Q: What does B2GP-PLYP-D3(BJ)//ωB97X-D3(BJ) give for the gas-phase dissociative ionization e⁻ + InMe3(NMe3) → InMe2(NMe3) + CH3⁺ + 2 e⁻ (remark: not checked against measurements)?
A: The thermochemical reaction threshold ΔE(0 K) is 12.57 eV.

Task: estimate the r2SCAN-D4//ωB97X-D3(BJ) result for the gas-phase dissociative electron attachment e⁻ + Si(allyl)Me3 → SiMe3 + allyl⁻ (remark: not checked against measurements).
Answer: thermochemical reaction threshold ΔE(0 K) 2.55 eV

Q: What does ωB97M-V//ωB97X-D3(BJ) give for the gas-phase dissociative electron attachment e⁻ + ZrCpH → ZrCp⁻ + H (remark: not checked against measurements; spin-contaminated)?
A: The thermochemical reaction threshold ΔE(0 K) is 2.61 eV.

Task: estimate the r2SCAN-D4//ωB97X-D3(BJ) result for the gas-phase dissociative ionization e⁻ + Ti(MeCp)Br3 → TiBr3⁺ + MeCp + 2 e⁻ (remark: not checked against measurements).
Answer: thermochemical reaction threshold ΔE(0 K) 11.60 eV

Q: What does PBE0-D3(BJ)//ωB97X-D3(BJ) give for free-electron attachment to gas-phase Mo(O2CH) producing the atomic molybdenum anion and neutral O2CH (remark: not checked against measurements)?
A: The thermochemical reaction threshold ΔE(0 K) is 3.16 eV.

Q: What does B2GP-PLYP-D3(BJ)//ωB97X-D3(BJ) give for the gas-phase dissociative ionization e⁻ + IrMeF → IrF⁺ + CH3 + 2 e⁻ (remark: not checked against measurements; a ground state's spin is unsure)?
A: The thermochemical reaction threshold ΔE(0 K) is 12.29 eV.

Q: What does CCSD(T)//ωB97X-D3(BJ) give for the gas-phase reaction e + SnF3 → SnF2 + F⁺ + 2e (remark: not checked against measurements)?
A: The thermochemical reaction threshold ΔE(0 K) is 19.89 eV.

Task: estimate the CCSD(T)//ωB97X-D3(BJ) result for the gas-phase reaction e + CoOF → CoF + O⁺ + 2e (remark: not checked against measurements; some of this molecule's thresholds have a large triples correction; a ground state's spin is unsure).
Answer: thermochemical reaction threshold ΔE(0 K) 18.24 eV